Computed values

polar orthorhombic (Pca21) HfO2 with uncompensated vacancies on 4.69% of the O sites (stress-free, Hf32O61 cell, uniform polarization reversal with oxygen crossing the cation planes, through Pbcm) was studied in r²SCAN+rVV10 (remark: this method missed its lab check; real films switch at far lower fields), where its E_c,int from the path's maximum slope, forward direction equals 15.0 MV/cm and its intrinsic E_c from the steepest slope of the path (backward) equals 15.0 MV/cm. Within optB88-vdW, SF6 adsorbed on bare C54-TiSi2(001) (coverage 0.64 per nm², reacted: split into SF3 (on Si) and 3 × F (on Ti), 3 S-F bonds opened) (remark: the thin slab distorts; the surface is metastable, as it has a lower form) is found to have a minimum F-Ti distance between adsorbate F and surface Ti of 1.80 Å. Within LAK on r²SCAN geometries, an In atom (bonded to 5 O and 1 H; to 6 O without the defect; 1.88 Å from the defect) at an O vacancy holding one H (charge -1; as H on metal; the missing O was bonded to 3 In and 1 Zn; nearest metals Zn at 1.9 Å, In at 2.2 Å, In at 2.6 Å, In at 3.1 Å and Zn at 3.7 Å) in amorphous In-Ga-Zn oxide (In:Ga:Zn = 1:1:2) (remark: such values missed their lab check, which had only other elements; a learned potential made the glass; metals trap two of the electrons, and in HSE06 such forms are almost never as stable as charge +1; includes a lasting rearrangement of the glass) is found to have a ¹¹⁵In nuclear quadrupole coupling constant (C_Q) of 200 MHz. An In atom (neighbours O at 2.05, 2.12, 2.14 and 2.26 Å; H at 1.85 Å; nearest metal Zn at 3.09 Å; 1.85 Å from the defect) at an O vacancy holding one H (charge -1; as H on metal; the missing O was bonded to 2 In and 1 Ga; nearest metals Ga at 1.9 Å, In at 2.0 Å, In at 2.2 Å, Zn at 3.3 Å and Zn at 3.4 Å) in underdense amorphous InGaZnO₄ of density 4.75 g/cm³ was studied in r2SCAN (remark: not checked against measurements; a learned potential made the glass; the structure isn't a minimum in HSE06; metals trap two of the electrons, and in HSE06 such forms are almost never as stable as charge +1; without the cell's charged background, about 0.2 eV higher per unit of positive charge; with the core hole its sign may differ), where its initial-state In 1s core-level shift (CLS) from the mean In binding energy in the defect-free film equals 0.46 eV and its initial-state contribution to the In 1s binding energy shift, referenced to the same atom with no defect present equals 0.51 eV. Within HSE06 on r²SCAN+rVV10 geometries, a 5-layer stack of WS2 in AbA BaB AcA CaC AcA stacking (site letters run upward through the stack, cations lowercase and anions uppercase) (remark: not checked against measurements) is found to have a conduction band edge at a fraction 0.53 of the path from Γ to K with respect to the vacuum level above the slab of -3.855 eV, a layer-projected weight of the conduction band minimum (CBM) on layer 1 from the bottom of 15 %, a layer-projected weight of the conduction band minimum (CBM) on layer 2 from the bottom of 31 %, a layer-projected weight of the conduction band minimum (CBM) on layer 3 from the bottom of 27 %, a layer-projected weight of the conduction band minimum (CBM) on layer 4 from the bottom of 20 % and a layer-projected weight of the conduction band minimum (CBM) on layer 5 from the bottom of 7 %. Si–vacancy pair on the Co sublattice in cobalt monosilicide (P2₁3, #198) was studied in RPBE + transition-state theory with r²SCAN vibrations (remark: the same calculation in r2SCAN missed its lab check on diffusion in compounds), where its log10(D_defect / cm² s⁻¹) at 300 °C equals -27.6. a Si vacancy near the interface of pseudomorphic Si0.5Ge0.5 on Si(001) (0.7 Å into the Si0.5Ge0.5 from interface 1, at a site bonded to 2 Ge + 2 Si, Fermi level at the VBM of Si0.5Ge0.5, against Si) was studied in r2SCAN (remark: one site in one model; not checked against measurements), where its formation energy for a defect charge of 0 equals 3.15 eV, its formation energy for a defect charge of -1 equals 3.21 eV and its formation energy for a defect charge of -2 equals 3.55 eV. Within ωB97M-V//ωB97X-D3(BJ), gaseous VO(OiPr)⁺ (cation of: isopropoxooxovanadium) is found to have a spin multiplicity of the lowest electronic state of 2. the gas-phase dissociation AsH2(NMe2)⁻ → AsH(NMe2) + H⁻ was studied in ωB97M-V//ωB97X-D3(BJ) (remark: not checked against measurements; the ion is at best metastable), where its energy of dissociation at 0 K equals 1.32 eV. Within TASK on r²SCAN geometries, ZnO:Mo (P6₃mc) with [Mo] = 8.8×10²⁰ cm⁻³ (2.08% of Zn sites) (non-SOC calculation, ordered array of neutral impurities, host at its undoped r2SCAN lattice constants) (remark: not checked against measurements) is found to have a CBM weight on Mo of 1.4 % and a minority-spin CBM minus majority-spin CBM of 0.051 eV. Within LAK on r²SCAN geometries, a Zn atom (bonded to 5 O; to 4 O without the defect; 2.56 Å from the defect) at interstitial H (charge -1; as a hydroxyl; nearest metals Zn at 2.5 Å, Zn at 2.6 Å, Ga at 2.7 Å, In at 2.8 Å and Ga at 3.0 Å) in amorphous oxide with a metal composition of In:Ga:Zn = 2:1:1 (remark: such values missed their lab check; a learned potential made the glass; the structure isn't a minimum in HSE06; metals trap two of the electrons, and in HSE06 such forms are almost never as stable as charge +1; includes a lasting rearrangement of the glass) is found to have a QCC C_Q for Zn-67 of -21.7 MHz. Within PBEsol, diffusion of the N_C-V_C complex in rock-salt titanium(IV) carbide (path: the lowest for long-range travel) (remark: a rival form or path lies close; not checked against measurements) is found to have a ΔV_m (> 0 if the migration barrier rises under compression) of 7.6 Å^3, a lowest slope of migration energy vs. tensile biaxial strain in the (001) plane among hop orientations of -323 meV/%, a rate of change of the diffusion barrier with equibiaxial tensile strain in the (001) plane, highest value over orientations of -136 meV/%, a lower limit over orientations of the slope of hopping barrier versus tensile strain, uniaxial loading along [100] of -132 meV/% and a maximum strain derivative of the migration barrier over orientations, uniaxial stress along [100] (tensile strain positive) of 21 meV/%.